PBEsol on r²SCAN+rVV10 geometries gives V-doped rutile TiO2 (4 V on Ti sites and 1 Ti vacancy per 16 formula units) (lowest arrangement found, stress-free, space group C2, the ideal rutile cell's axes a ≤ b) (remark: not checked against measurements) an average a-axis dynamical effective charge of oxygen of -2.94 e, an average Born effective charge of O along the b axis of -2.94 e and a mean oxygen Born dynamical charge along c of -3.26 e.
PBEsol on r²SCAN+rVV10 geometries predicts that perovskite BaZrO3 with 1 Y for Zr and 1 Nb for Zr in 8 formula units (lowest arrangement found, stress-free, space group P4/m, pseudocubic axes a ≤ b ≤ c) (remark: not checked against measurements) has an average a-axis dynamical effective charge of oxygen of -2.92 e, an average Born effective charge of O along the b axis of -2.92 e and a mean oxygen Born dynamical charge along c of -2.94 e.